Hf6Ni16Ge7 in Fm-3m, Sn substituting for Ge (site 2 of 2), 1 in 7 by GGA-PBEsol → substitution energy E<sub>sub</sub> 0.99 eV
BaSrPd<sub>4</sub>As<sub>4</sub> in C2/m, Zn<sub>As</sub> center (site 1 of 2), 1 in 12 by SevenNet-0 (machine-learned potential) → substitution energy E<sub>sub</sub> 0.12 eV
MgZnTe<sub>2</sub> in R3m, Al<sub>Zn</sub> center (site 1 of 2), 1 in 8 by r2SCAN meta-GGA → substitution energy E<sub>sub</sub> 1.33 eV
zinc-blende CdS, N<sub>S</sub> center, 1 in 16 by GGA-PBEsol → substitution energy E<sub>sub</sub> 3.62 eV
Nb, Pb<sub>Nb</sub> center, 1 in 32 by PET-OMat-S (machine-learned potential) → substitution energy E<sub>sub</sub> 0.59 eV
cubic SrTiO3 in Pm-3m, Ba substituting for Sr, 1 in 8 by AM05 (remark: doubtful: it includes the strain energy of another functional's geometry) → substitution energy E<sub>sub</sub> 0.28 eV
Pd2Si in Fm-3m, Ag substituting for Pd, 1 in 16 by GGA-PBEsol → substitution energy E<sub>sub</sub> 1.57 eV
MgInAlO<sub>4</sub> in R3m, Pb<sub>Al</sub> center, 1 in 4 by GGA-PBEsol → substitution energy E<sub>sub</sub> 6.82 eV